Computed values

With r2SCAN meta-GGA, we obtain for a N–Sr defect pair (N<sub>O</sub>–Sr<sub>Hf</sub>) in monoclinic HfO<sub>4</sub>Zr (Pc, no. 7) (polar orthorhombic phase, Hf and Zr in alternate (001) planes, charge 0, at a 3-fold site of O, C1 symmetry, atom: the defect's N, with 1 O, 1 Hf, 1 Zr and 1 Sr as neighbours) an on-site IFC along the stiffest principal axis (rest of the lattice fixed) of 30.7 eV/Å², an on-site IFC (intermediate axis, other atoms fixed) of 18.9 eV/Å² and a smallest eigenvalue of the on-site force-constant matrix with all other atoms held fixed of 6.04 eV/Å².
Calculations on a C–C defect pair (C<sub>Si</sub>–C<sub>Si</sub>) in beta-N<sub>4</sub>Si<sub>3</sub> (charge +1, Cs symmetry, atom: the defect's C with the longer distance to its nearest N, with 4 N as neighbours) with r2SCAN meta-GGA yield an on-site IFC along the stiffest principal axis (rest of the lattice fixed) of 29.5 eV/Å², an on-site IFC (intermediate axis, other atoms fixed) of 25.2 eV/Å² and a smallest eigenvalue of the on-site force-constant matrix with all other atoms held fixed of 24.6 eV/Å².
Calculations on a N-on-O substitution in alpha-Al<sub>2</sub>O<sub>3</sub> (charge -1, C2 symmetry, atom: the defect's N, with 4 Al as neighbours) with r2SCAN meta-GGA yield an on-site IFC along the stiffest principal axis (rest of the lattice fixed) of 38.5 eV/Å², an on-site IFC (intermediate axis, other atoms fixed) of 31.0 eV/Å² and a smallest eigenvalue of the on-site force-constant matrix with all other atoms held fixed of 16.6 eV/Å².
Calculations on a Zr–H defect pair (Zr<sub>Si</sub>–H<sub>i</sub>) in alpha-quartz O<sub>2</sub>Si (P3<sub>2</sub>21, no. 154) (charge -1, C1 symmetry, atom: the defect's H, with 1 Si, 1 Zr and 1 O as neighbours) with r2SCAN meta-GGA yield an on-site IFC along the stiffest principal axis (rest of the lattice fixed) of 9.53 eV/Å², an on-site IFC (intermediate axis, other atoms fixed) of 6.79 eV/Å², a smallest eigenvalue of the on-site force-constant matrix with all other atoms held fixed of 3.65 eV/Å² and a decrease in harmonic zero-point energy on replacing hydrogen with deuterium of 71 meV.
Calculations on a F–H defect pair (F<sub>i</sub>–H<sub>i</sub>) in monoclinic O<sub>2</sub>Zr (P2<sub>1</sub>/c, no. 14) (charge 0, C1 symmetry, atom: the defect's F, with 3 Zr and 6 O as neighbours) with r2SCAN meta-GGA (remark: the structure may be metastable in r2SCAN) yield an on-site IFC along the stiffest principal axis (rest of the lattice fixed) of 15.1 eV/Å², an on-site IFC (intermediate axis, other atoms fixed) of 9.90 eV/Å² and a smallest eigenvalue of the on-site force-constant matrix with all other atoms held fixed of 3.54 eV/Å².
With r2SCAN meta-GGA, we obtain for a Be–O defect pair (Be<sub>Si</sub>–O<sub>i</sub>) in 4H-CSi (4H polytype, charge -2, Cs symmetry, atom: the defect's O, with 1 C, 1 Be and 1 Si as neighbours) an on-site IFC along the stiffest principal axis (rest of the lattice fixed) of 47.3 eV/Å², an on-site IFC (intermediate axis, other atoms fixed) of 18.1 eV/Å² and a smallest eigenvalue of the on-site force-constant matrix with all other atoms held fixed of 4.33 eV/Å².
With r2SCAN meta-GGA, we obtain for F on O's site next to a vacancy of Si in Si2N2O (Cmc21) (charge -3, C1 symmetry, atom: the defect's F, with 1 Si as neighbours) an on-site IFC along the stiffest principal axis (rest of the lattice fixed) of 36.9 eV/Å², an on-site IFC (intermediate axis, other atoms fixed) of 3.78 eV/Å² and a smallest eigenvalue of the on-site force-constant matrix with all other atoms held fixed of 2.71 eV/Å².
With r2SCAN meta-GGA, we obtain for Fe on Ga's site next to Si on Ga's site in wurtzite GaN (P63mc) (charge +1, C1 symmetry, atom: the defect's Si, with 4 N as neighbours) an on-site IFC along the stiffest principal axis (rest of the lattice fixed) of 30.3 eV/Å², an on-site IFC (intermediate axis, other atoms fixed) of 29.7 eV/Å² and a smallest eigenvalue of the on-site force-constant matrix with all other atoms held fixed of 28.6 eV/Å².
With r2SCAN meta-GGA, we obtain for C on Si's site next to interstitial F in diamond cubic Si (Fd-3m) (charge -1, Cs but nearly C2v symmetry, atom: the defect's F, with 2 Si as neighbours) an on-site IFC along the stiffest principal axis (rest of the lattice fixed) of 7.69 eV/Å², an on-site IFC (intermediate axis, other atoms fixed) of 4.52 eV/Å² and a smallest eigenvalue of the on-site force-constant matrix with all other atoms held fixed of 4.40 eV/Å².
With r2SCAN meta-GGA, we obtain for a B–vacancy defect pair (B<sub>Si</sub>–V<sub>Si</sub>) in zincblende GeSi (an ordered alloy, charge -1, Cs symmetry, atom: the defect's B, with 4 Ge as neighbours) (remark: a nearby empty level may soften the modes too much; another spin is lower in r2SCAN) an on-site IFC along the stiffest principal axis (rest of the lattice fixed) of 12.1 eV/Å², an on-site IFC (intermediate axis, other atoms fixed) of 11.5 eV/Å² and a smallest eigenvalue of the on-site force-constant matrix with all other atoms held fixed of 8.73 eV/Å².
With r2SCAN meta-GGA, we obtain for a C–S defect pair (C<sub>O</sub>–S<sub>O</sub>) in monoclinic HfO<sub>2</sub> (charge +2, at a 3-fold site of O, C1 symmetry, atom: the defect's C, with 1 O, 1 S and 2 Hf as neighbours) (remark: the structure may be metastable in r2SCAN) an on-site IFC along the stiffest principal axis (rest of the lattice fixed) of 25.6 eV/Å², an on-site IFC (intermediate axis, other atoms fixed) of 14.5 eV/Å² and a smallest eigenvalue of the on-site force-constant matrix with all other atoms held fixed of 11.6 eV/Å².
Calculations on a Mg–H defect pair (Mg<sub>Ga</sub>–H<sub>i</sub>) in monoclinic Ga<sub>2</sub>O<sub>3</sub> (charge 0, at a 6-fold site of Ga, C1 symmetry, atom: the defect's H, with 1 O as neighbours) with r2SCAN meta-GGA yield an on-site IFC along the stiffest principal axis (rest of the lattice fixed) of 41.8 eV/Å², an on-site IFC (intermediate axis, other atoms fixed) of 4.63 eV/Å², a smallest eigenvalue of the on-site force-constant matrix with all other atoms held fixed of 1.45 eV/Å² and a decrease in harmonic zero-point energy on replacing hydrogen with deuterium of 90 meV.